Calculated properties

crystal	symmetry	functional	total magnetic moment per atom [μB per atom]
FeNiPt2	P4/mmm	r2SCAN	1.29